DFT results

Mo3Si (Pm-3n), interstitial C, most stable site, C next to 1 Si and 1 Mo, C taken from diamond by PBEsol on rescaled r2SCAN geometries (remark: not checked against measurements) => heat of solution without zero-point correction 3.58 eV
mono-THF adduct Mo(CO)5(thf) dissociating in the gas phase to Mo(CO)5 and free tetrahydrofuran, thf: tetrahydrofuran by PBE0-D3(BJ)//ωB97X-D3(BJ) (remark: not checked against measurements) => bond dissociation energy at 0 K 1.07 eV
solid Fe(C5H4Cl)2 (C5H4Cl has SMILES Clc1cc[cH-]c1), molecular crystal, space group C2/c, 2 formula units per primitive cell by rev-vdW-DF2 (remark: this method missed its lab check on differences between like compounds; probably too high, as the crystal has no thermal expansion or disorder) => molar entropy of sublimation at T = 298 K and p = 1 bar 208 J/(mol K)
amorphous In-Zn oxide (In:Zn = 1:5), O atom (neighbours Zn at 1.99 Å (which has 4 O), Zn at 2.00 Å (4 O), Zn at 2.07 Å (4 O), In at 2.33 Å (6 O), In at 2.34 Å (6 O)), defect-free, quenched sample 5, 1 eV broadening, energy scale calibrated to ZnO's measured peak by r2SCAN with a full core hole (remark: not checked against measurements; a learned potential made the glass) => cross section at the 1st of 4 maxima in the O K-edge NEXAFS spectrum 1.00 Mb, O K-edge XANES peak height (absolute cross section, 2nd of 4 peaks) 0.92 Mb, maximum cross-section of the 3rd of 4 peaks in the O K-edge absorption spectrum 1.12 Mb, O K-edge XAS intensity at the top of peak 4 of 4 (as a cross section) 0.32 Mb
non-crystalline ZrF$_4$, reaction Zr* + pyridine(g) → Zr(py)* (py = pyridine) at a top Zr atom (originally bonded to 6 F), 1.39 nm^2 surface supercell by HSE06-D3(BJ)//r2SCAN+rVV10 (remark: not checked against measurements; one site of one small amorphous model) => reaction energy of the ligand uptake step -1.52 eV
NbSi$_2$ (P6$_2$22), Bi dopant on a Nb site, rich limits from the elemental reference phases or the onset of spontaneous vacancy formation, neglecting secondary compound phases by optB86b-vdW on r2SCAN geometries (remark: not checked against measurements) => heat of solution of bulk bismuth at the Nb-rich limit 6.08 eV, heat of solution of bulk bismuth at the Si-rich limit 4.48 eV
tetragonal SrTiO$_3$ (I4/mcm), complex formed by a Na dopant on a Sr site and a H interstitial, charge 0, C1 but nearly Cs symmetry, local vibrational mode: the only one, mainly a stretch of O-H by DFT (r2SCAN) (remark: the perfect host has unstable modes in r2SCAN) => 1D anharmonic fundamental frequency along this mode 3588 cm⁻¹, first overtone ν$_{02}$ (anharmonic) 7014 cm⁻¹, anharmonic fundamental frequency with H replaced by D 2641 cm⁻¹, frequency ratio r = ω_H/ω$_D$ including anharmonicity 1.359, relative anharmonic shift from the harmonic wavenumber -4.2 %
Nb$_2$N (P$\bar{3}$1m), Hf diffusing by the vacancy mechanism, substitutional on the Nb site, paired with V_Nb by optB86b-vdW on r2SCAN geometries (remark: not checked against measurements) => E$_b$(solute–vacancy), with E$_b$ > 0 for attraction 0.01 eV
Fd-3m diamond containing 5.5×10²¹ cm⁻³ of substitutional N (3.12% of all C sites), neutral impurities periodically arranged on sites of 3m symmetry, undoped crystal's r2SCAN cell dimensions, no spin-orbit interaction by LAK on r2SCAN geometries (remark: not checked against measurements) => doping-induced valence band edge shift (aligned at the host cores) -0.076 eV, unfolded spectral weight of the valence band maximum 93 %, N character of the VBM 6.6 %, VBM spin splitting (minority − majority) 0.074 eV, shift of the conduction band minimum on doping, referenced to the host atomic cores -0.239 eV, band-unfolding weight of the CBM state 61 %
GaP (F-43m) with Te on 3.12% of the P sites (7.7×10²⁰ cm⁻³), periodic array of neutral dopants, at the undoped r2SCAN lattice, no spin-orbit coupling by TASK on r2SCAN geometries (remark: not checked against measurements) => number of free electrons per dopant atom 1
first transition state in the aqueous cleavage of the Si-H bond of SiH(OH)2-H by water, 3 further explicit waters, in pure water, associative path; at this point: Si-O forms and H transfer by ωB97M-V/SMD//B3LYP-D4 => Wiberg bond order between the central Si and the leaving H 0.76, charge of the central Si in Knizia's intrinsic atomic orbital scheme 1.38 e, partial charge on the leaving hydrogen from intrinsic atomic orbital analysis -0.30 e, Wiberg bond order of the Si–O bond being formed 0.50
non-crystalline Si$_2$N$_2$O, reaction Si-N + CH3OH → Si-OCH3 + H-N of one molecule with one Si-N bond, at one 1.72 Å bond picked for a low transition state, with the attacked Si bonded to 1 O and 3 N, and the leaving N to 3 Si at angles of 87° and 122° to the bond, in the product by r2SCAN+rVV10 (remark: a learned potential made the glass; the attacked bond doesn't fully break) => net atomic charge on the attacked Si (Bader) 3.16 e, Bader charge on the leaving N atom -1.97 e, Bader charge of the oxygen from the molecule -1.36 e, net atomic charge of the transferred H from Bader analysis 0.42 e